DFT results

Mo3VS8 (Imm2), W substituting for Mo (site 2 of 2), 1 in 6 / r2SCAN+D3(BJ)-ATM / electronic DOS in a window of about ±0.4 eV centered on the Fermi energy: 0.222 states/eV per atom
GaAlNAs (Pmm2), Si_Ga, Si doping level: 12.5% / DFT (PBE) / electronic DOS in a window of about ±0.4 eV centered on the Fermi energy: 0.095 states/eV per atom
PtSeS (P3m1) / r2SCAN+D3(BJ) / electronic DOS in a window of about ±0.4 eV centered on the Fermi energy: 0.092 states/eV per atom
α-tin / DFT (PBEsol) / electronic DOS in a window of about ±0.4 eV centered on the Fermi energy: 0.085 states/eV per atom
Ba2Ca2TiRuO8 (Amm2) / DFT (PBEsol) / electronic DOS in a window of about ±0.4 eV centered on the Fermi energy: 0.250 states/eV per atom / spin polarization around the Fermi energy: -75.78 % / maximum local spin moment: 1.346 Bohr magnetons
BaAl2P2 (P63/mmc), Ge substituting for P, 6.25% Ge / r2SCAN meta-GGA / electronic DOS in a window of about ±0.4 eV centered on the Fermi energy: 0.116 states/eV per atom
TaZrSe4 (C2/c) / rev-vdW-DF2 / electronic DOS in a window of about ±0.4 eV centered on the Fermi energy: 0.421 states/eV per atom
CsCl-type CaCd / r2SCAN meta-GGA / electronic DOS in a window of about ±0.4 eV centered on the Fermi energy: 0.617 states/eV per atom
AuMnSn (F-43m), Zn substituting for Mn, 25% Zn / r2SCAN meta-GGA / electronic DOS in a window of about ±0.4 eV centered on the Fermi energy: 0.326 states/eV per atom / spin polarization around the Fermi energy: 6.43 % / net magnetic moment of the simulation cell (spin only): 12.42 Bohr magnetons / maximum local spin moment: 4.128 Bohr magnetons
MoAlB MAB phase (Cmcm) / AM05 / electronic DOS in a window of about ±0.4 eV centered on the Fermi energy: 0.235 states/eV per atom
MoReS2Te2 (Imm2) / DFT (PBEsol) / electronic DOS in a window of about ±0.4 eV centered on the Fermi energy: 0.391 states/eV per atom
VSe (vanadium monoselenide), slab model of the (11-20) surface, ~7 Å thick, outermost Se replaced by S / DFT (PBEsol) / electronic DOS in a window of about ±0.4 eV centered on the Fermi energy: 1.052 states/eV per atom / spin polarization around the Fermi energy: 47.17 % / maximum local spin moment: 1.746 Bohr magnetons
SrPd2Ge2 (I4/mmm), La_Sr, site fraction 1/5 / r2SCAN meta-GGA / electronic DOS in a window of about ±0.4 eV centered on the Fermi energy: 0.529 states/eV per atom
YS (yttrium monosulfide) (Immm) / revTPSS / electronic DOS in a window of about ±0.4 eV centered on the Fermi energy: 0.437 states/eV per atom
CeCo2Si2 (I4/mmm) / RPBE / electronic DOS in a window of about ±0.4 eV centered on the Fermi energy: 1.326 states/eV per atom
ScCuSi (P31m), Ta substituting for Sc, 1 in 9 / DFT (PBEsol) / electronic DOS in a window of about ±0.4 eV centered on the Fermi energy: 0.304 states/eV per atom